Simulation summary

## 4H-SiC, oxygen at an interstitial site, 4H polytype, charge +1, spin 1/2, about Cs symmetry, nucleus: C with 4 Si at 1.87 to 1.90 Å, 3.01 Å from the atom with the most spin, mean of 2 alike
DD-PBE0 on HSE06 geometries results
¹³C Fermi contact term a: 15.6 MHz
¹³C anisotropic hyperfine parameter b (A∥ = a + 2b): 2.81 MHz
site spin magnetisation (Voronoi-cell integration): 0.024 electrons

## In-Ga-Zn oxide (amorphous, 3:1:1 metal atomic ratio), O atom (bonded to 2 In and 1 Zn at 2.09 to 2.12 Å), quenched, defect-free, sample ID 1
LAK on r2SCAN geometries results
remark: such values missed their lab check; a learned potential made the glass
¹⁷O C_Q: -2.00 MHz

## α-cristobalite SiO2(101) with 4.9 Q³ silanols/nm², Si atom (in C7H9O2Si; bonded to 2 O and C, and to O of the surface) of the adsorbed product of the step O-SiPh(OMe)2* + H2O → O-SiPh(OH)(OMe)* + MeOH (earlier: SiPh(OMe)3 binds at O-H and loses OMe as MeOH), at a coverage of 0.61/nm²
r2SCAN ΔSCF on r2SCAN+rVV10 geometries results
remark: its lab check passed, but had no case like this; the product may have lower forms
Si 2p3/2 core ionization energy (relative to the vacuum level of the surface with no adsorbate, calibrated using one experimental peak): 107.70 eV
Si 2p3/2 binding energy shift relative to the substrate peak: -0.94 eV
Si 2p3/2 XPS shift due to initial-state effects, measured from the substrate's own peak: -0.74 eV
Si 2p3/2 core-level shift from the substrate line (final-state part only): -0.20 eV

## stack of monoclinic HfO2(010) between TiN(001) electrodes with 3.7 more O per nm², interface ID: 2
DFT (PBEsol) results
remark: one small model of the interface; the same calculation in HSE06 failed its lab check
metal/oxide electron barrier height: 1.47 eV

## amorphous In-Ga-Zn oxide (In:Ga:Zn = 1:1:2), O atom (bonded to 4 In at 2.21 to 2.34 Å), defect-free, quenched sample 6
r2SCAN with semicore states results
remark: such values missed their lab check; a learned potential made the glass
¹⁷O C_Q: 4.44 MHz

## gaseous Co(SiH3)(CO)3, name: tricarbonyl(silyl)cobalt
ωB97M-V//ωB97X-D3(BJ) results
remark: not checked against measurements; the double hybrid and the other functionals disagree
vertical IE: 7.92 eV
first adiabatic ionization energy: 7.13 eV
vertical electron affinity: 0.82 eV
AEA: 2.07 eV
anion vertical electron detachment energy (VEDE): 2.70 eV

## reaction Cu(dmap)2* → Cu(CH3N(CH3)CH2C(CH3)O)(dmap)* + H* on Al-terminated θ-CuAl2(001) precovered with 1.1 dmap per nm², 1.83 nm² cell, dmap: 1-dimethylamino-2-propoxide
RPBE//rev-vdW-DF2 results
remark: the surface itself rearranges
activation energy (Ea) relative to the adsorbed reactant state: 1.60 eV
apparent activation barrier, referenced to the gas-phase reactant: -0.12 eV

## m-HfO2, boron at an interstitial site, charge -2, spin 1/2, about C1 symmetry, nucleus: Hf with 7 O at 2.12 to 2.34 Å and 1 B at 2.26 Å, 2.26 Å from the atom with the most spin
hybrid DFT (HSE06) results
remark: this charge is never the stable one
site spin magnetisation (Voronoi-cell integration): 0.036 electrons
spin-up minus spin-down p occupation in the atom's PAW sphere: 0.001 electrons
d-orbital spin population in the atom's PAW sphere: 0.023 electrons

## the reaction WO2Br2* → WO2Br* + Br* on W(110)
r2SCAN+rVV10//rev-vdW-DF2 results
remark: the same calculation in rev-vdW-DF2 missed its lab check
apparent activation barrier, referenced to the gas-phase reactant: -4.96 eV

## the gas-phase dissociation AlMe(iPr)⁺ → AlMe⁺ + iPr
ωB97M-V//ωB97X-D3(BJ) results
remark: not checked against measurements
dissociation energy (T = 0 K): 3.13 eV

## PSG with a 1:8 P:Si atomic ratio (modeled as Si32P4O74), reaction P-O + NH3 → P-NH2 + H-O of one molecule with one P-O bond, attack on P in one PO4 unit, breaking a representative 1.56 Å bond to the O that bridges 1 P and 1 Si at 143°
PBE0-D3(BJ) on r2SCAN+rVV10 geometries results
remark: the glass is a bond-switching model; the highest of 2 saddles; the H passes by way of another atom; a higher saddle may lie on the way
calculated transition-state band gap at Γ: 6.62 eV

## isolated neutral Cr–Pb diatomic system, lowest state identified, atoms colliding head-on, vs. initial relative kinetic energy
scalar-relativistic Hartree-Fock results
remark: not checked against measurements; lacks spin-orbit coupling, which matters here
r_min at 1 eV: 2.253 Å
r_min at 3 eV: 2.059 Å
r_min at 10 eV: 1.772 Å
r_min at 30 eV: 1.485 Å
r_min at 100 eV: 1.176 Å

## InGaZnO4 (amorphous), In atom (with a share of the trapped electrons; neighbours O at 2.10, 2.24 and 2.30 Å; nearest metal In at 2.99 Å; 3.11 Å from the defect) at interstitial H (charge -1; as a hydroxyl; nearest metals Zn at 2.4 Å, Ga at 2.4 Å, Zn at 2.7 Å, In at 3.1 Å and In at 3.3 Å)
DFT (r2SCAN) results
remark: a learned potential made the glass; metals trap two of the electrons, and in HSE06 such forms are almost never as stable as charge +1; includes a lasting rearrangement of the glass
change in s-orbital occupation in the atomic sphere relative to the same atom in the defect-free structure: 0.21

## gas-phase dissociative ionization e⁻ + AlH(SMe) → AlH + SMe⁺ + 2 e⁻
CCSD(T)//ωB97X-D3(BJ) results
remark: not checked against measurements
0 K thermochemical threshold energy: 11.58 eV

## the aqueous equilibrium [Pd(H2O)4]²⁺ + C3H4N2 ⇌ [Pd(C3H4N2)(H2O)3]²⁺ + H2O, ligand, in any protonation state: pyrazole
r2SCAN-D4/SMD//B3LYP-D4 with no outer waters results
remark: the same calculation in ωB97M-V/SMD missed its lab check; the method's mean absolute error on like measurements is 8.8 log units
log₁₀ K_bind (25 °C): 11.1

## gas-phase dissociation Ge(NHMe)4⁺ → Ge(NHMe)3⁺ + NHMe
ωB97M-V//ωB97X-D3(BJ) results
remark: not checked against measurements
dissociation energy (T = 0 K): 1.37 eV

## lone aluminum atom on a free-standing one-layer GaS membrane with one missing S atom in the top face, deposited from above, final relaxed position, 63 atoms in the periodic sheet
r2SCAN+rVV10 results
highest occupied level relative to vacuum on the atom side: -5.02 eV
lowest unoccupied molecular orbital (LUMO) energy with respect to the vacuum on the atom's side of the sheet: -4.42 eV

## V_O defect in amorphous In-Zn oxide, In/Zn = 1/2, sample #7, 156 atoms
HSE06 (relaxed in HSE06) + transition-state theory with r2SCAN prefactors results
remark: a learned potential made the glass; not checked against measurements
activation energy for defect diffusion (charge +2, 100–400 °C): 1.12 eV
Arrhenius pre-exponential of the diffusivity as log10(D0 in cm²/s), q = +2, T = 100–400 °C: -1.7

## pseudomorphic Rh on W(110)
rev-vdW-DF2 results
remark: the same calculation in r2SCAN+rVV10 missed its lab check on wetting
energy per atom to add ML 1, referenced to strain-free bulk metal (negative if wetting): -0.78 eV
energy cost per atom of growing monolayer 2 from strain-free bulk metal: 0.52 eV
energy cost per atom of growing monolayer 3 from strain-free bulk metal: 0.17 eV
change in surface energy on adding the first monolayer, relative to the bulk metal: -1.76 J m⁻²
binding energy per atom of the first monolayer relative to free atoms (positive = bound): 6.89 eV
energy of the substrate-capped first monolayer relative to the uncapped overlayer, per film atom: 0.87 eV

## otherwise H-passivated Si(001)-2×1 surface, reaction Ge2H6(g) → Ge2H5* + H* (dissociative adsorption) at the two atoms of one dimer (bare Si and bare Si), lateral cell area of 2.36 nm²
r2SCAN+rVV10 results
length of the newly formed Ge-Si bond in the product: 2.39 Å
length of the newly formed H-Si bond in the product: 1.49 Å

## amorphous Si3N4 surface with 4.3 NH2 nm⁻² and 4.3 NH nm⁻², reaction N-H* + HfI4 → N-HfI3* + HI at a full inhibitor layer of butanal (bound by butanal → C4H8O*; 0.9 per nm²), slab cell with a surface area of 1.16 nm²
HSE06-D3(BJ)//r2SCAN+rVV10 results
remark: not checked against measurements; its edge-sharing tetrahedra may be unusually reactive; one patch of a glass that a learned potential made; the slab has a lower form
ETS − E(separated reactants): -1.81 eV
activation energy from the adsorbed state: 0.54 eV
increase in TS energy caused by the inhibitor, relative to the uninhibited surface, each at its best site: 0.01 eV

## vacancy-compensated Ca-doped Pca2₁ ZrO2, Ca on 3.12% of cation sites and vacancies on 1.56% of O sites, Zr31CaO63 SQS (one configuration), (111) film strained biaxially by 0%, collective polarization reversal with role reversal of polar and spacer layers
r2SCAN+rVV10 results
remark: this method missed its lab check; real films switch at far lower fields
intrinsic switching field from the maximum slope of the energy path, forward: 8.3 MV/cm
intrinsic coercive field from max. dE/dP along the path, backward switching: 7.4 MV/cm

## isolated neutral Li–Mn diatomic system, state: lowest found, energy reference: free atoms
scalar-relativistic MP2 results
remark: not checked against measurements
pair interaction energy at an interatomic distance of 0.7 Å: 65.89 eV
pair interaction energy at an interatomic distance of 0.8 Å: 40.19 eV
pair interaction energy at an interatomic distance of 0.9 Å: 24.94 eV
pair interaction energy at an interatomic distance of 1 Å: 16.17 eV
pair interaction energy at an interatomic distance of 1.1 Å: 11.23 eV
pair interaction energy at an interatomic distance of 1.2 Å: 7.650 eV

## excess Sn atom in non-crystalline TaN, largest interstitial voids as initial sites, relaxed, arithmetic mean over sites
RPBE on r2SCAN geometries results
remark: not checked against measurements; a learned potential made the glass; the glass settled further at some sites
incorporation energy with respect to bulk Sn: 2.01 eV

## the reaction RhCl(PF3)2* + Zn(C2H5)* → Rh(PF3)2* + Zn(C2H5)Cl* on Rh(111)
harmonic transition-state theory on r2SCAN+rVV10//rev-vdW-DF2 results
remark: the same calculation in rev-vdW-DF2 missed its lab check on barriers; only an estimate, as no saddle converged; the slab's lower magnetic state isn't used; a reactant or product has no intact minimum
log10 of the forward rate constant in s⁻¹ at 200 °C, per site at unit coverages: 6.7
log10 of the forward rate constant in s⁻¹ at 300 °C, per site at unit coverages: 7.8
log10 of the forward rate constant in s⁻¹ at 400 °C, per site at unit coverages: 8.6

## (0001) surface of ruthenium with every fcc hollow occupied by one hydrogen atom, C atom (in C11H24HfN3, which has no bond to the surface; bonded to H, 2 C and Hf; one of 5 alike) of reacted HfCp(NMe2)3 (turned into C11H24HfN3 (with H from the slab, with no bond to the surface)), at a coverage of 0.99/nm²
r2SCAN ΔSCF on r2SCAN+rVV10 geometries results
remark: its lab check passed, but had no case like this; other products may be lower; the hole is probably overscreened in this small cell; a charge-transfer final state, so the main line may lie higher
C 1s XPS peak position on a Fermi-referenced binding-energy scale calibrated with one measured line: 285.76 eV

## fcc Cu(100) with a p(1×1) H overlayer at 1 ML coverage, single primitive cell in the surface plane, no lateral supercell
LAK + Boltzmann transport results
remark: the same calculation in r2SCAN missed its lab check; the layer's order was imposed; the layer has no moiré or disorder to scatter from
1 - p (0 for a specular surface): 0.022
thickness-normalized surface resistivity contribution, Δρ·t per surface, thick film: 0.25 μΩ cm nm

## fluorinated wurtzite ZnO(10-10), with 11.9 F per nm², band of the antisymmetric Zn-O stretch of O bonded to four Zn (mixed with the skeletal bend at Zn bonded to two F and two O; skeletal bend at Zn bonded to F and three O; 8 modes per cell), A_cell = 1.3 nm²
rev-vdW-DF2 results
average bond length for the stretching mode: 1.966 Å

## gaseous IrH, name: iridium monohydride
ωB97M-V//ωB97X-D3(BJ) results
remark: not checked against measurements
vertical IE: 8.81 eV
first adiabatic ionization energy: 8.81 eV

## gas-phase dissociation Co(OAc)⁺ → Co + OAc⁺ (rearranged)
ωB97M-V//ωB97X-D3(BJ) results
remark: not checked against measurements
dissociation energy (T = 0 K): 4.41 eV

## wurtzite-structure GaN with 33.3% of its cation sites occupied by La, (0001) thin film under +3% biaxial strain, one quasirandom Ga32La16N48 supercell
DFT (r2SCAN) results
remark: not checked against measurements
ε11^S (static, ⊥ c): 21.80
ε∥(0) for E ∥ c at fixed strain: 21.54

## gas-phase DEA reaction NbFCl2 + e⁻ → NbCl2 + F⁻
CCSD(T)//ωB97X-D3(BJ) results
remark: not checked against measurements
0 K thermochemical threshold energy: 2.46 eV